Computed values

| Formula | System | Functional | Remark | Result |
|---|---|---|---|---|
| hydroxylated monoclinic HfO2(-111), with 2.3 terminal OH and 2.3 bridging OH per nm² | C atom (bonded to O and Cr; one of 5 alike) of intact adsorbed Cr(CO)6, coverage 0.76 per nm² | r²SCAN ΔSCF on r²SCAN+rVV10 geometries | not checked against measurements; a bond of the surface opens; less sure, as electrons probably drifted into a level that the hole pulls down | core-level C 1s binding-energy shift (relative to C bonded to O and Cr in gaseous Cr(CO)6) -1.67 eV; final-state (screening) part of the C 1s shift (relative to C bonded to O and Cr in gaseous Cr(CO)6) -1.33 eV |
| a-Al2O3 functionalized with OH at 7.2 groups/nm² | C atom (bonded to 3 H and O) of intact adsorbed Hf(MeCp)2Me(OMe), coverage = 0.45/nm2 | PBEsol ΔSCF on r²SCAN+rVV10 geometries | not checked against measurements; one small patch, and a learned potential made the glass; the surface is metastable, as it has a lower form; a bond of the surface opens | core-level C 1s binding-energy shift (relative to C bonded to 3 H and O in gaseous Hf(MeCp)2Me(OMe)) -0.38 eV |